1. CH3 on Si(111) at −2.5% strain: hybrid DFT (HSE06) ionization potential 3.83 eV, EA 3.00 eV
2. NiHf2S6 in P-3m1, neutral S vacancy, S-rich: r²SCAN+rVV10 formation enthalpy 0.7 eV
3. LaIrGe₃ in I4mm, (101) face: r²SCAN+rVV10 γ_surf 1.4 J/m^2
4. USn₂Bi in P4/mmm: DFT (r2SCAN) cell volume per atom 27 A^3/atom
5. Ba₂Y₂Pd₃Pt in Pmm2: DFT (r2SCAN) cell volume per atom 27 A^3/atom
6. KTa₃SnSb₄ in P6/mmm, (0001) face: r²SCAN+rVV10 work function 3.1 eV
7. SrMo₂N₃ in P-6m2: r²SCAN+rVV10 E_f -0.6 eV per atom
8. Ca₂Gd₃Pt₂Sb in I-42m: DFT (r2SCAN) mass density 8.25 g/cm³, energy above the convex hull of competing phases 78 meV/atom, E_coh per atom 4.76 eV per atom, Fermi-level density of states 0.60 per eV per atom
9. LiCl·H₂O in Cmcm: r²SCAN (on a learned potential's structures, which DFT didn't relax again where its forces were small, with any size correction from that potential's own relaxations) Em (Li vacancy, 3D) 0.19 eV
10. RbNa₂BO₃ in Pmmn: DFT (r2SCAN) E_f -2.1 eV per atom
11. β-lithium nitride: r²SCAN+rVV10 E_f -0.5 eV per atom; vs experiment: Li3N (P6/mmm): formation enthalpy = -164.6 kJ/mol, or -0.4265 eV/atom (298 K)
12. HfO2: polar orthorhombic HfO2 with 1 O, 1 Si, 1 Y and 1 H added, and 2 Hf removed, in charge state −2, structure c130b4: PBEsol net change in energy since the start -0.49 eV